DFT results

We ran HSE06 hybrid DFT on V$_{2}$SiMoC$_{4}$ [P3m1] (under biaxial strain of -1.5% in the (0001) plane) and found that its calculated bandgap is 0.00 eV.

We ran optB88-vdW on Nb2AlC [R-3m] (+1.5% biaxial strain in the (0001) plane) and found that its calculated bandgap is 0.00 eV. As measured, unstrained Nb2AlC (MAX phase, P63/mmc) has a band gap of 0 eV (a metal, no gap).

We ran r2SCAN meta-GGA on Al8AsN7 [F-43m] and found that its calculated bandgap is 0.44 eV.

We ran HSE12s on intermetallic NbCoGa$_{2}$ [P4/mmm] (ε_[100] = -3%, uniaxial) and found that its calculated bandgap is 0.00 eV.

When Ga$_{2}$In$_{2}$TeS$_{3}$Se$_{2}$ [P1] is calculated with HSE06 hybrid DFT, the calculated bandgap is 2.08 eV.

When Li$_{4}$S$_{3}$OH$_{4}$ [Pm] is calculated with PBE0, the calculated bandgap is 5.02 eV.

We ran DFT (PBEsol) on the lithium cadmium tin bromide Li$_{2}$CdSnBr$_{6}$ [R3] and found that its calculated bandgap is 2.40 eV.

When InSnSb2 [R-3m] is calculated with HSE06 hybrid DFT, the calculated bandgap is 0.00 eV.